Computed values

Crystal; Space group; System; Method; Remark; E_f [eV]
Sr2InRh3Sn4; P-4m2, no. 115; In_Sn^0 center (site 2 of 3), 30-atom cell, from the pure elements; OFR2; doubtful: it includes the strain energy of another functional's geometry; 0.29
K2AuAgO4; Amm2; neutral O vacancy (site 1 of 2), 32-atom cell, from the pure elements; WC; doubtful: it includes the strain energy of another functional's geometry; 1.63